First-principles data

## Pnma Ba3GeO(010) on Ibam Ba2ZnSb2(011)
r²SCAN+rVV10 results
work of separation: 0.845 J/m²
shortest distance across: 2.48 Å
interface dipole: -1.57 eV

## Si2N2O(100) with a Pt(111) overlayer
r²SCAN+rVV10 results
shortest distance across: 2.05 Å

## SrBi2O4(100) with a TiN(100) overlayer
r²SCAN+rVV10 results
remark: this method failed a lab check: work of separation
work of separation: 0.508 J/m²

## AgAlTe2(110) with a NiAl(110) overlayer
r²SCAN+rVV10 results
remark: this method failed a lab check: work of separation
work of separation: 1.21 J/m²

## BiCuS2(100) with an AgGaTe2(110) overlayer
r²SCAN+rVV10 results
work of separation: 0.409 J/m²
shortest distance across: 2.26 Å
interface dipole: 0.396 eV

## a-Al0.9Ho0.1O0.91N0.39/GaN
r²SCAN with hybrid band edges results
remark: a learned potential made the glass; 4f levels left out
hole barrier: 0.222 eV

## Bi1 F4 K1 (P4/mmm, no. 123)
r2SCAN meta-GGA results
bulk modulus: 63 GPa

## ZnSiAs2(101) with an Au(110) overlayer
r²SCAN+rVV10 results
remark: this method failed a lab check: work of separation
work of separation: 1.33 J/m²

## KN3(100) with a PtS2(0001) overlayer
r²SCAN+rVV10 results
work of separation: 0.276 J/m²
shortest distance across: 3.16 Å
interface dipole: 0.248 eV

## Imma Zn2SnO4(001) [spinel (100)] on P63/mmc YCuO2(11-22)
r²SCAN+rVV10 with HSE06 band edges results
valence offset (film less substrate): -1.09 eV
conduction offset (film less substrate): -2.20 eV

## Fm-3m Ir2P(100) on I4/mmm Sr3Ti2O7(001)
r²SCAN+rVV10 results
remark: this method failed a lab check: work of separation
work of separation: 1.94 J/m²

## Ag1 Al1 Cd1 Te3 (I-42d, no. 122)
r2SCAN meta-GGA results
density: 5.42 g/cm³
energy above competing phases: 7 meV/atom
cohesive energy: 2.86 eV/atom

## cubic CdSe(110)/CuGaSe2(101) heterostructure
r²SCAN+rVV10 with HSE06 band edges results
valence offset (film less substrate): -0.610 eV
conduction offset (film less substrate): -0.583 eV

## Si(100) with a HfSe3(001) overlayer, coincidence cell 4
r²SCAN+rVV10 results
shortest distance across: 2.36 Å

## Bi2Te3(0001) with a PrH2(111) overlayer
r²SCAN+rVV10 results
remark: this method failed a lab check: work of separation
work of separation: 0.787 J/m²

## BaZnO2(10-10) with an YSF(0001) overlayer
r²SCAN+rVV10 results
work of separation: 1.70 J/m²
shortest distance across: 2.11 Å
interface dipole: 3.68 eV

## KZnF3(100) with a TaB2(10-12) overlayer
r²SCAN+rVV10 results
remark: this method failed a lab check: work of separation
work of separation: 1.79 J/m²

## I4/m Hf5Te4(100) on Im-3m Cs(110)
r²SCAN+rVV10 results
work of separation: 0.587 J/m²
shortest distance across: 3.53 Å
contact potential: 1.30 eV

## WSe2(0001) with a Li2PdO2(011) overlayer
r²SCAN+rVV10 results
work of separation: 0.438 J/m²
shortest distance across: 2.65 Å
interface dipole: -0.301 eV

## LaSe(100)/TiPtSn(110) stack, coincidence cell 2
r²SCAN+rVV10 with HSE06 band edges results
remark: this method failed a lab check: a barrier's change between two metals on one substrate
electron barrier: 0.954 eV
hole barrier: 0.251 eV

## InAs(110) with a CuGaO2(01-12) overlayer
r²SCAN+rVV10 results
work of separation: 0.825 J/m²
shortest distance across: 2.35 Å
interface dipole: 0.0584 eV

## NiSb2(110)/KNdTe2(0001) stack
r²SCAN+rVV10 with HSE06 band edges results
remark: this method failed a lab check: a barrier's change between two metals on one substrate; 4f levels left out
electron barrier: 1.67 eV
hole barrier: -0.0796 eV

## Im-3m Mo(100) on F-43m AlSb(100), fit 2
r²SCAN+rVV10 with HSE06 band edges results
remark: this method failed a lab check: a barrier's change between two metals on one substrate
electron barrier: 1.24 eV
hole barrier: 0.313 eV

## ferroelectric orthorhombic ZrO2(100) with a Mo(110) overlayer, coincidence cell 3
r²SCAN+rVV10 results
shortest distance across: 2.01 Å
interface dipole: 0.202 eV